## amorphous mixed oxide of indium, gallium and zinc in the atomic proportions 3:1:1, O atom (neighbours Ga at 1.85 Å (which has 4 O), In at 2.10 Å (5 O), In at 2.19 Å (6 O)), no defects, quench #2
r²SCAN results
remark: not checked against measurements; a learned potential made the glass
initial-state O 1s binding-energy shift (relative to its element's mean in the defect-free film): 0.23 eV

## amorphous InGaZnO4 (a-InGaZnO4), O atom (bonded to 2 In and 2 Ga; 3.74 Å from the defect) at interstitial H (charge +1; as a hydroxyl; nearest metals Zn at 2.2 Å, Zn at 2.4 Å, Zn at 2.7 Å, In at 2.7 Å and In at 2.9 Å)
r²SCAN results
remark: not checked against measurements; a learned potential made the glass; without the cell's charged background, about 0.2 eV higher per unit of positive charge; with the core hole its sign may differ
initial-state O 1s binding-energy shift (relative to its element's mean in the defect-free film): 0.43 eV
initial-state O 1s binding-energy shift (relative to the same atom without the defect): 0.53 eV

## amorphous mixed oxide of indium, gallium and zinc in the atomic proportions 2:1:1, O atom (bonded to 1 In, 1 Ga and 1 Zn; 3.08 Å from the defect) at interstitial H (charge -1; as H on metal; nearest metals Zn at 1.5 Å, Ga at 2.1 Å, In at 2.6 Å, In at 3.2 Å and Ga at 3.5 Å)
r²SCAN results
remark: not checked against measurements; a learned potential made the glass; usually not the lowest form at this charge; without the cell's charged background, about 0.2 eV higher per unit of positive charge; with the core hole its sign may differ
initial-state O 1s binding-energy shift (relative to its element's mean in the defect-free film): 0.12 eV
initial-state O 1s binding-energy shift (relative to the same atom without the defect): -0.12 eV

## amorphous mixed oxide of indium, gallium and zinc in the atomic proportions 3:2:1, O atom (bonded to 1 In, 1 Ga and 1 Zn; 3.71 Å from the defect) at an O vacancy (charge +2; the missing O was bonded to 2 In and 1 Zn; nearest metals In at 2.3 Å, In at 2.6 Å, Zn at 2.8 Å, Ga at 2.9 Å and Ga at 3.4 Å)
r²SCAN results
remark: not checked against measurements; a learned potential made the glass; without the cell's charged background, about 0.2 eV higher per unit of positive charge; with the core hole its sign may differ
initial-state O 1s binding-energy shift (relative to its element's mean in the defect-free film): -0.17 eV
initial-state O 1s binding-energy shift (relative to the same atom without the defect): 0.23 eV